Calculated properties

Within DFT (r2SCAN), CuCrSnSe4 (space group Imma) is found to have a density of 5.905 g/cm³, a mean distance to the nearest neighbour of 2.480 Å, a lattice constant a of 7.539 Å, a lattice constant b of 7.667 Å, a lattice constant c of 10.71 Å and a mean distance from the Cr site to its 6 nearest neighbours of 2.570 Å. In experiments on CuCrSnSe4 (cubic, Fd-3m), the density is 6.01 g/cm³ (X-ray density).
PbHg3S2Se2 (space group Pmm2) (Amm2 order) was studied in hybrid DFT (HSE06), where its density equals 7.113 g/cm³, its mean distance to the nearest neighbour equals 2.643 Å, its lattice constant a equals 4.376 Å, its lattice constant b equals 8.831 Å and its lattice constant c equals 6.228 Å.
Within DFT (PBEsol), Rh4Fe (space group R-3m) is found to have a density of 11.82 g/cm³, a mean distance to the nearest neighbour of 2.604 Å, a lattice constant a of 2.659 Å, a lattice constant c of 32.19 Å and a mean distance from the Fe site to its 12 nearest neighbours of 2.613 Å.
Within DFT (r2SCAN), Zr3NbGa2C2 (space group P-3m1) (P-3m1 atomic arrangement with 17% mixed pairs) is found to have a density of 6.756 g/cm³, a mean distance to the nearest neighbour of 2.427 Å, a lattice constant a of 3.280 Å and a lattice constant c of 27.97 Å.
Within rev-vdW-DF2, Cu2CrSe4 (space group Aem2) is found to have a density of 5.539 g/cm³, a mean distance to the nearest neighbour of 2.320 Å, a lattice constant a of 7.514 Å, a lattice constant b of 7.243 Å and a lattice constant c of 10.91 Å.
LaN2 (space group Fm-3m) was studied in DFT (PBEsol), where its density equals 5.823 g/cm³, its mean distance to the nearest neighbour equals 2.491 Å, its lattice constant a equals 5.753 Å and its mean distance from the La site to its 8 nearest neighbours equals 2.491 Å.
Within DFT (r2SCAN), Ni8Bi2P (space group Immm) is found to have a density of 10.36 g/cm³, a mean distance to the nearest neighbour of 2.351 Å, a lattice constant a of 3.895 Å, a lattice constant b of 6.564 Å, a lattice constant c of 11.52 Å and a mean distance from the Bi site to its 9 nearest neighbours of 2.700 Å.
ZrNbRu2Co2 (space group Imm2) was studied in DFT (r2SCAN), where its density equals 9.688 g/cm³, its mean distance to the nearest neighbour equals 2.592 Å, its lattice constant a equals 4.877 Å, its lattice constant b equals 5.033 Å, its lattice constant c equals 7.042 Å and its mean distance from the Zr site to its 16 nearest neighbours equals 2.942 Å.
Within DFT (PBEsol), La3Au2 (space group I4/mmm) is found to have a density of 9.954 g/cm³, a mean distance to the nearest neighbour of 3.164 Å, a lattice constant a of 3.773 Å and a mean distance from the Au site to its 8 nearest neighbours of 3.206 Å.
Within DFT (r2SCAN), CsInTe (space group Cmcm) is found to have a density of 4.826 g/cm³, a mean distance to the nearest neighbour of 3.257 Å, a lattice constant a of 4.587 Å, a lattice constant b of 19.97 Å, a lattice constant c of 5.640 Å and a mean distance from the Cs site to its 8 nearest neighbours of 3.930 Å.
Cs3H2F (space group I4/mmm) was studied in hybrid DFT (HSE06), where its density equals 3.790 g/cm³, its mean distance to the nearest neighbour equals 3.084 Å, its lattice constant a equals 4.426 Å, its lattice constant c equals 18.78 Å and its shortest distance from Cs to another atom equals 3.055 Å.
Within DFT (r2SCAN), Sc2PtAl4Pb2 (space group I4/mmm) is found to have a density of 7.311 g/cm³, a mean distance to the nearest neighbour of 2.723 Å, a lattice constant a of 4.327 Å, a lattice constant c of 19.59 Å and a mean distance from the Pb site to its 9 nearest neighbours of 3.031 Å.
Within DFT (r2SCAN), TiW3Si2C6 (space group P3m1) is found to have a density of 8.354 g/cm³, a mean distance to the nearest neighbour of 1.960 Å, a lattice constant a of 3.156 Å, a lattice constant c of 16.77 Å and a mean distance from the W site to its 4 nearest neighbours of 2.039 Å.
Within r2SCAN+D3(BJ), ReTi2S2Se4 (space group P3m1) is found to have a density of 5.746 g/cm³, a mean distance to the nearest neighbour of 2.499 Å, a lattice constant a of 3.392 Å, a lattice constant c of 19.19 Å and a mean distance from the Re site to its 6 nearest neighbours of 2.415 Å.
Within HSE06+D3, GaAl2Se3 (space group C2/m) is found to have a density of 3.907 g/cm³, a mean distance to the nearest neighbour of 2.435 Å, a lattice constant a of 17.14 Å, a lattice constant b of 3.744 Å, a lattice constant c of 9.946 Å and a β of the conventional cell of 106.1 °.
C34H22S4 (space group C2/m) was studied in rVV10, where its density equals 1.418 g/cm³, its mean distance to the nearest neighbour equals 1.198 Å, its shortest distance from S to its first shell of neighbours equals 1.762 Å and its longest distance from S to its first shell of neighbours equals 1.766 Å.